Computed values

BEEF-vdW predicts that Mn$_{2}$SnS$_{6}$ (C2/m, no. 12) has a maximum atom-resolved spin moment of 3.001 μB.
HSE06 gives a substitutional titanium impurity at the copper site in 3R-LaCuO$_{2}$ (1 in 8) (remark: doubtful: differences from other cells or methods may come from unequal k-meshes, smearings or other settings) a maximum atom-resolved spin moment of 1.276 μB.
PBEsol predicts that MnCr2Se4 (P-1) has a maximum atom-resolved spin moment of 3.882 μB.
MS-B86bl gives monoclinic Na3HoCl6 (P2_1/c) a maximum atom-resolved spin moment of 3.890 μB.